Calculated properties

Task: estimate the vdW-DF result for η-AuSn4 (Ccce).
Answer: average DOS within approximately ±0.4 eV of the Fermi level 0.485 states/eV per atom